Calculated properties

According to r2SCAN+rVV10, the band of the antisymmetric Si-O stretch of O bonded to two Si (one mode per cell) at the reacting site after the step O-H* + SiMe3(OEt) → O-SiMe2(OEt)* + CH4 on amorphous SiO2 surface with 4.1 OH groups per nm² (computational cell 1.5 nm² in area) (remark: not checked against measurements; one small patch, and a learned potential made the glass; the product may have lower forms) has an infrared intensity (per cell, field normal to the surface) of 290 km/mol.

According to r2SCAN-D4/SMD//B3LYP-D4, the aqueous-phase F⁻ attack that cleaves the Si–N bond of the SiN_x model cluster Si(NH2)3-NH2 (with 3 extra explicit water molecules and 1 M etchant, via an associative route) (remark: this method missed its lab check) has a Gibbs energy of the third intermediate relative to the separated reactants (adduct, 25 °C) of 28.1 kJ/mol.

At the PBEsol on HSE06 geometries level, Hf on Al's site next to a vacancy of Al in θ-Al2O3 (space group C2/m) (charge -1, spin 1/2, on the Al site with 4 O at a mean 1.77 Å and the Al site with 6 O at a mean 1.93 Å, about Cs symmetry, nucleus: Al with 6 O at 1.84 to 2.05 Å, 1.89 Å from the atom with the most spin, mean of 2 alike) shows a quadrupole coupling eQVzz/h of ²⁷Al of 3.70 MHz and a net spin on the atom (in its Voronoi cell) of -0.004 electrons.

At the r2SCAN molecular dynamics level, the recoil ejection of SiF3 from the surface of Si(111), with one H on each top Si atom, then modified (added HF: 5.2 per nm²) (kick along the outward normal to the group SiF3 as a whole, which has 1 Si-Si bond to the surface and whose Si lies 1.13 Å below the highest atom, 1.15 nm² cell at 0 K, one trajectory after a recoil of 6.271 eV, the departing fragment being the kicked atoms with any ligands that hung on them, less any that have broken away) shows a magnetic moment within the departing fragment's atomic spheres (at 146.8 fs) of 0.00 μB and a magnetic moment within the departing fragment's atomic spheres (at 191.8 fs) of 0.02 μB.

At the harmonic transition-state theory on rev-vdW-DF2 level, the reaction SiH3CH3* → SiH2CH3* + H* on Si-terminated tetragonal MoSi2(112) precovered with 4.0 PF3 per nm² (1.24 nm² cell) (remark: this method missed its lab check on clean surfaces' barriers; the layer has a lower arrangement that the search missed; the surface itself rearranges; counts from the reactant's rearranged layer; the top may be too high, as its layer is in a higher form than the reactant's; the search may have missed a lower arrangement of the layer; only an estimate, as no saddle converged) shows a log10 of the reaction probability per collision from the gas (300 °C, if the layer doesn't block it) of -7.3.

At the r2SCAN meta-GGA level, a complex of Ti replacing Hf and Mg replacing Hf in ordered Hf0.5Zr0.5O2 (space group Pc, no. 7) (ordered alloy, ground-state structure in each charge state) (remark: not checked against measurements) shows a lowest principal value of the elastic dipole (positive if it expands the crystal) (charge 0) of -8.9 eV, a middle principal value of the elastic dipole (positive if it expands the crystal) (charge 0) of -3.6 eV and a highest principal value of the elastic dipole (positive if it expands the crystal) (charge 0) of 4.4 eV.

At the DD-PBE0 on HSE06 geometries level, a complex of C replacing N and Be replacing Al in w-AlN (charge -1, spin 1/2, about C3v symmetry, nucleus: Al with 4 N at 1.89 to 1.93 Å, 2.94 Å from the atom with the most spin) shows a quadrupole coupling eQVzz/h of ²⁷Al of 4.04 MHz and a net spin on the atom (in its Voronoi cell) of 0.005 electrons.

According to HSE06 hybrid DFT, a Si vacancy with added 4 H near the interface of SiO2 on Si0.75Ge0.25(110) strained to Si (in the Si0.75Ge0.25, 2.9 Å away from interface 1) (remark: one site in one model) has a net spin moment (charge state 0) of 0.00 μB.

According to DD-PBE0 on HSE06 geometries, a complex of Zr replacing Hf and C replacing O in monoclinic HfO2 (charge +1, spin 1/2, on the O site with 3 Hf at a mean 2.08 Å, about C1 symmetry, nucleus: Zr with 6 O at 2.08 to 2.22 Å and 1 C at 2.14 Å, part of the defect, 2.14 Å from the atom with the most spin) (remark: the isotropic part lacks core polarization) has an axial ⁹¹Zr hyperfine coupling b (A∥ = a + 2b) of -2.28 MHz.

At the RPBE//rev-vdW-DF2 level, the reaction SiHCl3* → SiCl3* + H* on Ni/Si-terminated NiSi(111) precovered with 1.3 iPr-amd per nm² (1.54 nm² cell, iPr-amd: N,N'-diisopropylacetamidinate) (remark: the layer rearranges into a higher form than its reference, and a lower one may exist; the reactant is unbound in this method, so this means little) shows an activation barrier from the adsorbed reactant of 0.95 eV.

At the HSE06 hybrid DFT level, the S-substituted N dangling bond (three Ga back-bonds) near the SiO2/polar Al0.25Ga0.75N interface (1.1 Å into the Al0.25Ga0.75N from its (000-1) nitrogen-face interface with SiO2 (interface 2)) (remark: one site in one model; shallow levels aren't counted; the defect moves or rebonds away from this site) shows a stable charge with the Fermi level at the VBM of Al0.25Ga0.75N of 2 e and a stable charge with the Fermi level at the CBM of Al0.25Ga0.75N of 0.00 e.

At the r2SCAN + transition-state theory with a kT/h prefactor level, a regular Si-O bond near the interface of SiO2 on the polar faces of 4H-SiC (model 3) (0.2 Å into the amorphous SiO2 from interface 1, the Si face, (0001), of 4H-SiC against SiO2, total charge 0, reaction: Si-O + NH3 → Si-NH2 + H-O) (remark: one path at one site in one model; the bonds that change differ from those named; not checked against measurements) shows a log10 of the zero-point-corrected forward rate per second (at 125 °C) of -12.7, a log10 of the zero-point-corrected forward rate per second (at 400 °C) of -2.0, a log10 of the zero-point-corrected reverse rate per second (at 125 °C) of -0.7 and a log10 of the zero-point-corrected reverse rate per second (at 400 °C) of 5.1.